First-principles data

- Ba₂Mn₃As₂O₂ (No. 139): r²SCAN + SOC magnetic anisotropy constant 0.27 MJ/m³, magnetic anisotropy energy 0.10 meV per magnetic atom
- Sc2RuZn (P4/mmm): r²SCAN interband ε2 (0.5 eV) 38, interband ε2 (0.75 eV) 8.7, interband ε2 (1 eV) 8.2, interband ε2 (1.25 eV) 18, interband ε2 (1.5 eV) 16, interband ε2 (2 eV) 17